DFT results

Formula	Case	Method	Remark	Result
dissociation of adsorbed Al(CH3)F2 into adsorbed AlF2 and CH3 on the Al-terminated NiAl(100) surface	-	rev-vdW-DF2	this method puts whole depositions too far uphill	reaction energy (each species adsorbed separately) 0.16 eV
pristine (110) facet of rutile-type TiO2	Cl atom (bonded to Ti of the surface) of reacted MoO2Cl2 (split into ClMoO2 (on O and Ti) and Cl (on Ti)), surface concentration Γ = 0.87 nm⁻²	PBEsol ΔSCF on r²SCAN+rVV10 geometries	not checked against measurements; other products may be lower	core-level Cl 2p3/2 binding-energy shift (relative to Cl bonded to Mo in gaseous MoO2Cl2) -2.67 eV
hydroxylated rutile SnO2(110) with 4.7 terminal and 4.7 bridging OH per nm²	Cl atom (in Cl3Ti; bonded to Ti; one of 2 alike) of the adsorbed product of the step O-H* + TiCl4 → O-TiCl3* + HCl, surface concentration Γ = 0.78 nm⁻²	r²SCAN ΔSCF on r²SCAN+rVV10 geometries	its lab check passed, but had no case like this; the product may have lower forms	core-level Cl 2p3/2 binding energy (from the vacuum level of the adsorbate-free surface, calibrated to one measured line) 203.23 eV
aluminium nitride	gallium–magnesium defect pair (Ga_Al–Mg_Al), charge 0, spin 1/2, about Cs symmetry, nucleus: Ga with 4 N at 1.92 to 1.96 Å, part of the defect, 1.96 Å from the atom with the most spin	r²SCAN on HSE06 geometries	-	quadrupole coupling eQVzz/h of ⁶⁹Ga 17.4 MHz; net spin on the atom (in its Voronoi cell) -0.005 electrons
added Ir atom in a-Al2SiO5	+1 charge state, average over supercells	DFT (r2SCAN)	a learned potential made the glass	Bader charge of Ir (at the start of migration) 0.32 e; net spin moment (at the start of migration) 0.0 μB; distance from Ir to its nearest atom (at the start of migration) 2.06 Å; strain energy of the glass (at the start of migration) 2.97 eV
amorphous oxide with a metal composition of In:Ga:Zn = 1:3:6	O atom (bonded to 1 In, 1 Ga and 2 Zn; 3.35 Å from the defect) at an O vacancy with one H 2.4 Å away (charge -1; as H on metal; the missing O was bonded to 2 In, 1 Ga and 1 Zn; the metals nearest to the vacant site are In at 1.7 Å, Ga at 1.9 Å, Zn at 2.3 Å, In at 2.6 Å and Zn at 3.4 Å)	LAK on r²SCAN geometries	such values missed their lab check; a learned potential made the glass; it may ionize in a larger cell; metals trap two of the electrons, and in HSE06 such forms are almost never as stable as charge +1; the sign means little, as η is near 1	quadrupole coupling C_Q of ¹⁷O -1.77 MHz
amorphous oxide with a metal composition of In:Ga:Zn = 2:1:2	Zn atom (bonded to 4 O at 1.94 to 2.05 Å) (the higher in coupling of 2 such), quenched, defect-free, sample ID 5	HSE06 on r²SCAN geometries	such values missed their lab check; a learned potential made the glass	quadrupole coupling C_Q of ⁶⁷Zn 25.1 MHz
clean iridium (111) surface	ordered monolayer of the thiol C10H5F17S (R-SH → RS* + ½ H2, R = 1H,1H,2H,2H-perfluorodecyl), packing density 2.62 molecules/nm², 1 per supercell	BEEF-vdW on rev-vdW-DF2 geometries	this kind of calculation missed its lab check; such changes were mostly too negative	change in work function on coating -0.45 eV